Calculated properties

Ti2O3 (Immm)
functional: r2SCAN+U
effective hole mass parallel to a: 2.4 mₑ
effective mass of holes in the c direction: 14 mₑ
b-axis hole mass mh,b: 14 mₑ

C14H10Br2CoN2S2 (P2/c)
functional: r2SCAN+rVV10
valence-band hole effective mass at an angle of 5° to the reciprocal axis c*: 45 mₑ

Ba3Sr3Sb2N2 (P6_3/mmc)
functional: r2SCAN+rVV10
ab-plane hole mass: 0.56 mₑ
effective mass of holes in the c direction: 0.22 mₑ

Ba2UN3 (Cmme)
functional: r2SCAN
effective hole mass parallel to a: 0.75 mₑ
effective mass of holes in the c direction: 0.85 mₑ